Calculated properties

[DFT (r2SCAN)] Nb4CoGa [Pm]: compression modulus = 178 GPa
[r2SCAN+rVV10] Tl2InSe3 [Ibam]: compression modulus = 32 GPa
[r2SCAN+rVV10] Ba2La2Bi3 [P213]: compression modulus = 38 GPa
[DFT (r2SCAN)] Ce2ZnZr5N10 [Cm]: compression modulus = 194 GPa
[DFT (r2SCAN)] Heusler Ru2TiAl: compression modulus = 226 GPa
[DFT (r2SCAN)] Sc2Mn3Al9 [Cmcm]: compression modulus = 97 GPa
[DFT (r2SCAN)] Fe8Co16Sn7Si [Fm-3m]: compression modulus = 186 GPa
[DFT (r2SCAN)] Mo2Tc2C3 [P-6m2]: compression modulus = 359 GPa
[r2SCAN+rVV10] MgHgSn2P4 [I-4]: compression modulus = 67 GPa
[DFT (r2SCAN)] Cu2P [Fm-3m]: compression modulus = 132 GPa
[r2SCAN+D4] AgTe [P-3m1]: compression modulus = 27 GPa
[DFT (r2SCAN)] TlScO2 [R-3m]: compression modulus = 112 GPa
[DFT (r2SCAN)] TiW4C5 [Amm2]: compression modulus = 353 GPa
[DFT (r2SCAN)] CdB2O4 [P63]: compression modulus = 191 GPa
[r2SCAN+rVV10] Sc5N7 [P4/mmm]: compression modulus = 130 GPa
[DFT (r2SCAN)] ZrIn3 [I4/mmm]: compression modulus = 85 GPa
[r2SCAN+rVV10] Pb4SF6 [R-3m]: compression modulus = 75 GPa
[DFT (r2SCAN)] Y3Ga3Mo2O12 [Ia-3d]: compression modulus = 170 GPa
[r2SCAN+rVV10] Pr7O8Te2 [I4mm]: compression modulus = 49 GPa
[DFT (r2SCAN)] NiPd5 [P4/mmm]: compression modulus = 184 GPa
[DFT (r2SCAN)] Li23Zr12N23 [R3]: compression modulus = 136 GPa
[r2SCAN+rVV10] SrCaNi2B2N2 [Pmma]: compression modulus = 130 GPa
[DFT (r2SCAN)] Y7CmSi8O28 [P1]: compression modulus = 114 GPa
[r2SCAN+rVV10] Ba6Ga2TeO12 [Fmmm]: compression modulus = 91 GPa
[r2SCAN+D4] Bi2HgO4 [C2/m]: compression modulus = 41 GPa
[DFT (r2SCAN)] KNaLa2V2O8 [P21/m]: compression modulus = 104 GPa
[DFT (r2SCAN)] LiSrGaO3 [Cc]: compression modulus = 64 GPa
[r2SCAN+rVV10] Li2Ag4Mg3Cd3F18 [P4/mbm]: compression modulus = 92 GPa
[DFT (r2SCAN)] MgRu4Os2Al2Si7 [P-1]: compression modulus = 201 GPa
[DFT (r2SCAN)] CaCu3Al2 [P6/mmm]: compression modulus = 95 GPa
[DFT-PBEsol] CsCl-type CoGa: compression modulus = 202 GPa
[DFT (r2SCAN)] Sc2Hf3N5 [I4/mmm]: compression modulus = 255 GPa